formula; case; theory; remark; initial-state O 1s core-level binding energy shift relative to the O average in the defect-free film [eV]; initial-state O 1s core-level binding energy shift relative to the same atom in the defect-free structure [eV]
amorphous-phase InGaZnO4; "O atom (bonded to 1 In, 1 Ga and 2 Zn; to 1 In, 1 Ga and 1 Zn without the defect; 2.80 Å from the defect) at interstitial H (charge -1; as a hydroxyl; nearest metals Ga at 2.4 Å, Ga at 2.6 Å, Zn at 2.9 Å, In at 2.9 Å and Zn at 3.0 Å)"; r²SCAN; "not checked against measurements; a learned potential made the glass; it may ionize in a larger cell; metals trap two of the electrons, and in HSE06 such forms are almost never as stable as charge +1; includes a lasting rearrangement of the glass; without the cell's charged background, about 0.2 eV higher per unit of positive charge; with the core hole its sign may differ"; -0.07; 0.12